{"compound": "ZnSb2", "space_group": "P21/c", "system": "temperature: 600, bands: hse06, carriers: holes, doping: 19", "method": "AMSET without the carriers' screening of phonons (r²SCAN's bands fitted to HSE06's, with spin-orbit coupling)", "rate at which polar phonons scatter holes in the pure crystal at 600 K [per ps]": 16.5, "Seebeck coefficient with 10¹⁹ holes per cm³ at 600 K by AMSET [μV/K]": 326}
{"compound": "Ag3AuSb4Te4", "space_group": "Pc, #7", "system": "temperature: 600, bands: hse06, carriers: holes, doping: 19", "method": "AMSET without the carriers' screening of phonons (r²SCAN's bands fitted to HSE06's, with spin-orbit coupling)", "rate at which polar phonons scatter holes in the pure crystal at 600 K [per ps]": 19.0, "Seebeck coefficient with 10¹⁹ holes per cm³ at 600 K by AMSET [μV/K]": 420}
{"compound": "rucklidgeite (PbBi2Te4)", "space_group": "R-3m, #166", "system": "temperature: 600, bands: hse06, carriers: holes, doping: 19", "method": "AMSET without the carriers' screening of phonons (r²SCAN's bands fitted to HSE06's, with spin-orbit coupling)", "rate at which polar phonons scatter holes in the pure crystal at 600 K [per ps]": 102.0}
{"compound": "As2Te2Se", "space_group": "R-3m", "system": "temperature: 600, bands: hse06, carriers: holes, doping: 19", "method": "AMSET without the carriers' screening of phonons (r²SCAN's bands fitted to HSE06's, with spin-orbit coupling)", "rate at which polar phonons scatter holes in the pure crystal at 600 K [per ps]": 78.3, "Seebeck coefficient with 10¹⁹ holes per cm³ at 600 K by AMSET [μV/K]": 412}
{"compound": "Se3S", "space_group": "P3121, #152", "system": "temperature: 600, bands: hse06, carriers: holes, doping: 19", "method": "AMSET without the carriers' screening of phonons (r²SCAN's bands fitted to HSE06's, with spin-orbit coupling)", "rate at which polar phonons scatter holes in the pure crystal at 600 K [per ps]": 40.4, "Seebeck coefficient with 10¹⁹ holes per cm³ at 600 K by AMSET [μV/K]": 474}
{"compound": "KGaSb4", "space_group": "Pnma, #62", "system": "temperature: 600, bands: hse06, carriers: holes, doping: 19", "method": "AMSET without the carriers' screening of phonons (r²SCAN's bands fitted to HSE06's, with spin-orbit coupling)", "rate at which polar phonons scatter holes in the pure crystal at 600 K [per ps]": 42.5, "Seebeck coefficient with 10¹⁹ holes per cm³ at 600 K by AMSET [μV/K]": 292}
{"compound": "AuAsTe", "space_group": "C2/c, #15", "system": "temperature: 600, carriers: holes, doping: 19", "method": "r2SCAN meta-GGA", "rate at which polar phonons scatter holes in the pure crystal at 600 K [per ps]": 8.9, "holes' deformation potential [eV]": 1.9, "electronic permittivity, as AMSET was given it": 30.2}